According to HSE06-D3(BJ)//r2SCAN+rVV10, the etch step (*Si)2(*SiH)CF + HF(g) → (*Si)2CHF + *SiHF (HF breaking the C-Si dimer bond; C in place of the reacting Si atom) on Si(100)-(2×1), with one H on each dimer atom (1.18 nm² cell) (remark: not checked against measurements) has an adsorption energy of the pre-reaction complex (negative if exothermic) of -0.33 eV.
According to r2SCAN+rVV10, the reaction NH3(g) + C2H5* → NH2* + C2H6(g) (exchange with a surface group; the molecule's H atom bonds to the surface group's C atom, and the rest of the molecule stays on the surface) at a surface In atom on otherwise uncovered (11-20) surface of InN (H on an adjacent N, 1.40 nm² surface cell) (remark: not checked against measurements) has a precursor-state adsorption energy before reaction (negative = bound) of -1.67 eV, an E(separated products) − E(separated reactants) of 0.11 eV, a reaction energy at the most stable site found, from separated reactants to separated products of -0.44 eV, a reaction energy ΔE, separated reactants → adsorbed products (before desorption) of -0.35 eV and a ΔE_des of the gaseous product of 0.46 eV.
At the HSE06-D3(BJ)//r2SCAN+rVV10 with a ωB97M-V cluster correction level, the etch step (*O)3SiF + H2O(g) → (*O)2SiF(OH) + *OH (H2O breaking the Si-O back bond) on amorphous SiO2 with 4.1 F per nm² (at the Si that starts bonded to F at 1.56, O at 1.61, O at 1.62 and O at 1.64 Å, whose 1.62 Å bond breaks, 1.45 nm² cell) (remark: not checked against measurements; one patch of a glass that a learned potential made; one site of one small amorphous model; the surface is metastable, as it has a lower form) shows an adsorption energy of the pre-reaction complex (negative if exothermic) of -0.25 eV and an E(product) − E(separated reactants) of -1.02 eV.
At the HSE06-D3(BJ)//r2SCAN+rVV10 level, the reaction O-H* + Al2Cl6 → O-Al2Cl5* + HCl (first ligand exchange) on α-Al2O3(0001) hydroxylated to 15.3 bridging OH/nm² (in-plane supercell area of 1.37 nm²) (remark: not checked against measurements; a bond of the adsorbed molecule has already changed) shows an energy of adsorption of the unreacted species (exothermic taken as negative) of -3.59 eV.
At the HSE06-D3(BJ)//r2SCAN+rVV10 with a CCSD(T) cluster correction level, the etch step (*N)SiF3 + CH3F(g) → *N(CH3) + SiF4(g) (CH3F breaking the last Si-N back bond; once the site has reacted with 2 HF) on β-Si3N4(0001) with 6.0 F and 6.0 NH per nm² (1.50 nm² cell) (remark: not checked against measurements) shows an adsorption energy of the pre-reaction complex (negative if exothermic) of -0.35 eV, a net energy change from isolated reactants to isolated products of -0.81 eV, an energy of the adsorbed products relative to the separated reactants of -1.13 eV and an E_des of the gaseous product of 0.32 eV.
At the r2SCAN+rVV10 level, the reaction O-H* + SiH2Cl2 → O-SiH2Cl* + HCl (first ligand exchange) on Ge(100)-(2×1) with each dimer carrying OH on one atom and H on the other, OH always on the same side of the row (A = 1.28 nm² per surface cell) (remark: not checked against measurements) shows a precursor-state adsorption energy before reaction (negative = bound) of -0.65 eV, an E(separated products) − E(separated reactants) of -0.33 eV, a reaction energy at the most stable site found, from separated reactants to separated products of -0.43 eV, a reaction energy ΔE, separated reactants → adsorbed products (before desorption) of -0.80 eV and a ΔE_des of the gaseous product of 0.47 eV.